First-principles data

We ran r²SCAN on CuHgSbSe3 in Cmc2_1 and found that its density is 6.49 g/cm³, its energy above competing phases is 64 meV/atom and its cohesive energy is 2.60 eV/atom.
When Tl5Te2Br in I4/mcm is calculated with r2SCAN+rVV10, the density is 8.59 g/cm³, the energy above competing phases is -23 meV/atom and the cohesive energy is 2.79 eV/atom.